compound & case & theory & remark & result \\
\hline
Ru(cyclo[CCHCHCHCH])(C$_{2}$H$_{5}$)(CO)$_{2}$ on Ru(10$\bar{1}$5) & - & rev-vdW-DF2 & this method missed its lab check & formation energy referenced to solid Ru and gas-phase CH$_{4}$, H$_{2}$O and H$_{2}$ 6.79 eV \\
adsorbed SiH$_{2}$OC(CH$_{3}$)(CHC(CH$_{3}$)(O)) on Mo(321) & - & optB88-vdW//rev-vdW-DF2 & the same calculation in rev-vdW-DF2 missed its lab check & E$_{f}$ (vs. CH$_{4}$(g), H$_{2}$O(g), SiH$_{4}$(g), H$_{2}$(g)) 0.52 eV \\
O at an interstitial site in low-density amorphous InGaZnO$_{4}$, ρ = 5.24 g cm⁻³ & at a site where it rests at charge 0 as a peroxide ion, with O bonded to Ga at 1.94 Å, Ga at 1.97 Å, and O bonded to Zn at 1.97 Å, In at 2.34 Å, Fermi level at the conduction band minimum, against ½O2 & DD-PBE0 & a learned potential made the glass; not checked against measurements, and a related check on crystals missed; one site in one model & E$_{f}$ (q = 0) 0.96 eV \\